DFT results

We ran DFT (PBEsol) on the point defect Ca_Si in zincblende SiC (charge state -1, 1 unpaired electron) (remark: from a small supercell, whose images affect the defect strongly; sensitive to a small gap between the defect's levels) and found that its Ca self-force constant along the softest principal axis is 13.5 eV/Å², its intermediate principal value of the onsite force-constant tensor Φii of the calcium atom is 13.9 eV/Å² and its on-site force constant of Ca along the stiffest direction is 16.4 eV/Å².